Simulation summary

| crystal | case | functional | remark | result |
|---|---|---|---|---|
| unsupported (011) nanosheet comprising 6 cationic layers of orthorhombic Pca21-HfO2 | polar axis c, with 1 × (OH⁻ added on the positive face and H⁺ added on the negative face) per 37 Å² cell | one-shot HSE06 on r2SCAN+rVV10 orbitals and geometries | this method missed its lab check; sensitive to the arrangement of H; the k-mesh can miss a band edge | ionisation energy I from bulk Ev at the surface with positive bound charge 8.20 eV; IP (bulk VBM, P⁻ surface) 7.02 eV |
| vacuum-separated ZrO2 (-111) slab containing 2 cation layers and constructed from the monoclinic structure (space group P21/c) | with 4 H2O taken up on each face per 44 Å² cell | r2SCAN+rVV10 | not checked against measurements; some molecules are loosely bound and turn easily; sensitive to the arrangement of H; the k-mesh can miss a band edge | ionization energy averaged over both surfaces 5.62 eV; mean electron affinity of the two faces 1.14 eV; calculated band-gap energy (counting any surface states) 4.48 eV |
| unsupported (011) nanosheet comprising 7 cationic layers of orthorhombic Pca21-Hf0.5Zr0.5O2 | polar axis c, Hf and Zr in alternate planes, bare | HSE06 on r2SCAN+rVV10 geometries | not checked against measurements; it may have no barrier to the lower form; only metastable; the k-mesh can miss a band edge | IP of the P+ surface 5.09 eV; ionisation energy at the polarisation's negative face 7.06 eV; Eea (positively polarised face) 1.50 eV; P− surface electron affinity 3.47 eV; calculated band-gap energy (counting any surface states) 3.59 eV |